Computed values

Within r2SCAN, a (110) slab of Cu3RuY4 (thickness ≈ 7 Å, Zn substituted for the outermost Cu) is found to have a work function of 3.66 eV.

The (100) face of Pb5Se2Te3 [I4/mmm] (6.7 Å thick film) was studied in PBEsol, where its work function equals 4.30 eV.

The (100) face of NiCoZr4 [I422] (9.5 Å thick film) was studied in r2SCAN, where its work function equals 2.73 eV.

The (100) face of VCaAs2O8 [C2/m] (12.0 Å thick film) was studied in r2SCAN, where its work function equals 6.80 eV.

The (101) face of Ni5Co [P4/mmm] (9.5 Å thick film) was studied in HSE06 (remark: doubtful: the cells may be in different spin or electronic states, so their differences needn't come from the stated change), where its work function equals 4.03 eV.

A (001) slab of Sc2N (thickness ≈ 7 Å) was studied in r2SCAN, where its work function equals 2.86 eV.

The (110) face of WO2 [Fm-3m] (6.9 Å thick film) was studied in HSE06, where its work function equals 4.37 eV. In the lab, WO2 (P21/c) shows a work function of 4.95 eV.

Within HSE12s+SOC, the (100) face of Ag3Pt [I4/mmm] (8.1 Å thick film) is found to have a work function of 4.52 eV.

Within r2SCAN, the (010) face of FeN2 [Pnnm] (6.8 Å thick film) is found to have a work function of 4.03 eV.

The (10-10) face of Au2PdLa3Mg3 [P-62m] (13.4 Å thick film) was studied in HSE06, where its work function equals 2.86 eV.

Within HSEsol+SOC, the (110) surface of LaRhP [I41md] (4.3 Å film) is found to have a work function of 2.96 eV.

Within HSE06, the (001) face of NiMnGe [Pnma] (3.5 Å thick film) is found to have a work function of 4.09 eV.

A (110) slab of AlCoVTi (thickness ≈ 8 Å, Zn substituted for the outermost Al) was studied in PBEsol, where its work function equals 4.34 eV.

The (100) surface of La2AlSi [P21/m] (11.7 Å film) was studied in r2SCAN+D4, where its work function equals 3.52 eV.

A (010) film of CaMg2Cu2 (about 9 Å thick (on the ordered crystal's own axes)) was studied in r2SCAN, where its work function equals 3.36 eV.

Within vdW-DF3-opt1, the (100) face of AlAu2La2 [P4/mbm] (11.8 Å thick film) is found to have a work function of 2.92 eV.

Within r2SCAN, the (100) face of Se [Cmcm] (12.4 Å thick film) (remark: doubtful) is found to have a work function of 4.80 eV. As measured, Se (phase not stated) has a work function of 5.9 eV (clean surface in vacuum).

The (10-10) surface of Mg5In [R32] (4.7 Å film) was studied in PBEsol, where its work function equals 3.73 eV.

The (110) face of Ge3Se4 [C2/m] (3.6 Å thick film) was studied in HSE06 (remark: doubtful), where its work function equals 4.66 eV.

Within r2SCAN, the (11-20) surface of BaPdAgZn [R3m] (9.0 Å film) is found to have a work function of 3.13 eV.

A lead-for-bismuth substitution in a sheet of BiAlSe (site fraction 1/12) was studied in LDA, where its work function equals 4.28 eV.

The (100) face of InAg [P21/m] (13.0 Å thick film) was studied in HSE06, where its work function equals 3.96 eV.

Within HSE06, the (001) face of Al3Pt2Sr2 [C2/m] (12.9 Å thick film) is found to have a work function of 3.23 eV.

An atomically thin sheet of MoTaSe4 [Pmma] (3L) was studied in rVV10, where its work function equals 5.57 eV.

A (001) slab of MoTa (film thickness ~11 Å, {110}-oriented with respect to the parent cubic axes, Nb in place of the outermost Ta) was studied in r2SCAN, where its work function equals 4.67 eV.

The (010) face of InGeTe3 [P21/m] (8.5 Å thick film) was studied in PBEsol, where its work function equals 5.02 eV.

The (110) face of CoZr2Ge [P21/m] (9.0 Å thick film) was studied in HSE06, where its work function equals 4.46 eV.

A (10-10) slab of YBa2S3 (~14 Å thick, indexed on the ordered crystal's axes, outermost Ba replaced by Ca) was studied in PBEsol, where its work function equals 3.29 eV.

The (110) face of CuCoTi2 [Fm-3m] (6.3 Å thick film) was studied in PBEsol, where its work function equals 4.06 eV.

Within HSE06, the (110) face of GaFeMn2 [F-43m] (6.0 Å thick film) (remark: doubtful) is found to have a work function of 4.46 eV.

The (001) face of BiPtSe [P213] (12.9 Å thick film) was studied in r2SCAN, where its work function equals 4.52 eV.

The (0001) face of Al6Ni [R-3] (11.2 Å thick film) was studied in PBEsol, where its work function equals 4.05 eV.